When hexagonal Sn3Au2 in #194 is calculated with DFT (PBEsol), the heat of formation is -0.19 eV atom⁻¹.